First-principles data

Task: estimate the r²SCAN+rVV10 result for Ba₄AsPO in Cmcm.
Answer: percent change of axes for 1 percent of volume (a) 0.30, percent change of axes for 1 percent of volume (b) 0.40 and percent change of axes for 1 percent of volume (c) 0.31

Task: estimate the r2SCAN meta-GGA result for post-perovskite calcium ruthenium trioxide.
Answer: percent change of axes for 1 percent of volume (a) 0.27, percent change of axes for 1 percent of volume (b) 0.49 and percent change of axes for 1 percent of volume (c) 0.24

Q: What does r2SCAN meta-GGA give for β-yttrium trialuminide in R3̄m?
A: The percent change of axes for 1 percent of volume (a) is 0.40 and the percent change of axes for 1 percent of volume (c) is 0.21.

Task: estimate the r²SCAN+rVV10 result for BiSbTe₃ in P2/m.
Answer: percent change of axes for 1 percent of volume (a) 0.17, percent change of axes for 1 percent of volume (b) 0.17 and percent change of axes for 1 percent of volume (c) 0.63

Q: What does r2SCAN meta-GGA give for Li₂B₄O₇ (LTB) in I4₁cd?
A: The percent change of axes for 1 percent of volume (a) is 0.16 and the percent change of axes for 1 percent of volume (c) is 0.68.

Q: What does r2SCAN meta-GGA give for WO₃ (tungsten(VI) oxide) in Pnma?
A: The percent change of axes for 1 percent of volume (a) is 0.23, the percent change of axes for 1 percent of volume (b) is 0.30 and the percent change of axes for 1 percent of volume (c) is 0.48.

Q: What does r2SCAN meta-GGA give for CuCd₂InS₄ in I4̄2m?
A: The percent change of axes for 1 percent of volume (a) is 0.36 and the percent change of axes for 1 percent of volume (c) is 0.27.

Q: What does r2SCAN meta-GGA give for melilite-type Ba₂CuGe₂O₇?
A: The percent change of axes for 1 percent of volume (a) is 0.26 and the percent change of axes for 1 percent of volume (c) is 0.49.

Task: estimate the r2SCAN meta-GGA result for YMgRh₄In₂ in P4/mmm.
Answer: percent change of axes for 1 percent of volume (a) 0.34 and percent change of axes for 1 percent of volume (c) 0.32

Task: estimate the r2SCAN meta-GGA result for Ba₃Sc₂MoO₉ in P3̄m1.
Answer: percent change of axes for 1 percent of volume (a) 0.33 and percent change of axes for 1 percent of volume (c) 0.34

Task: estimate the r2SCAN meta-GGA result for orthorhombic Cu2GeSe3 in Imm2.
Answer: percent change of axes for 1 percent of volume (a) 0.35, percent change of axes for 1 percent of volume (b) 0.32 and percent change of axes for 1 percent of volume (c) 0.33

Q: What does r2SCAN meta-GGA give for Ca₃ZnGe₅O₁₄ in P321?
A: The percent change of axes for 1 percent of volume (a) is 0.41 and the percent change of axes for 1 percent of volume (c) is 0.17.

Task: estimate the r²SCAN+rVV10 result for TiS₂ (titanium disulfide) in R3̄m.
Answer: percent change of axes for 1 percent of volume (a) 0.11 and percent change of axes for 1 percent of volume (c) 0.78

Q: What does r²SCAN+rVV10 give for BaGa₂Se₄ in Cccm?
A: The percent change of axes for 1 percent of volume (a) is 0.20, the percent change of axes for 1 percent of volume (b) is 0.39 and the percent change of axes for 1 percent of volume (c) is 0.41.

Q: What does r2SCAN meta-GGA give for LaMg₂Ni₉ in R3̄m?
A: The percent change of axes for 1 percent of volume (a) is 0.35 and the percent change of axes for 1 percent of volume (c) is 0.30.

Q: What does r²SCAN+rVV10 give for W₂SeS₃ in P6̄m2?
A: The percent change of axes for 1 percent of volume (a) is 0.10 and the percent change of axes for 1 percent of volume (c) is 0.80.

Task: estimate the r²SCAN+U result for LTO La₂NiO₄.
Answer: percent change of axes for 1 percent of volume (a) 0.32, percent change of axes for 1 percent of volume (b) 0.21 and percent change of axes for 1 percent of volume (c) 0.47

Q: What does r2SCAN meta-GGA give for orthorhombic perovskite scandium aluminate?
A: The percent change of axes for 1 percent of volume (a) is 0.24, the percent change of axes for 1 percent of volume (b) is 0.44 and the percent change of axes for 1 percent of volume (c) is 0.32.

Task: estimate the r2SCAN meta-GGA result for Ag₄Au₄In in I4/mmm.
Answer: percent change of axes for 1 percent of volume (a) 0.38 and percent change of axes for 1 percent of volume (c) 0.23

Q: What does r²SCAN+rVV10 give for CuHg₂AlSe₄ in I4̄?
A: The percent change of axes for 1 percent of volume (a) is 0.31 and the percent change of axes for 1 percent of volume (c) is 0.38.

Q: What does r2SCAN meta-GGA give for SrAuIn in Pnma?
A: The percent change of axes for 1 percent of volume (a) is 0.41, the percent change of axes for 1 percent of volume (b) is 0.31 and the percent change of axes for 1 percent of volume (c) is 0.28.

Q: What does r2SCAN meta-GGA give for CrN (chromium nitride) in P6̄m2?
A: The percent change of axes for 1 percent of volume (a) is 0.38 and the percent change of axes for 1 percent of volume (c) is 0.23.

Q: What does r2SCAN meta-GGA give for MgZnO₂ in Pmc2₁?
A: The percent change of axes for 1 percent of volume (a) is 0.29, the percent change of axes for 1 percent of volume (b) is 0.32 and the percent change of axes for 1 percent of volume (c) is 0.39.

Task: estimate the r2SCAN meta-GGA result for MnCr2S4 in C2/m.
Answer: percent change of axes for 1 percent of volume (a) 0.35, percent change of axes for 1 percent of volume (b) 0.26 and percent change of axes for 1 percent of volume (c) 0.31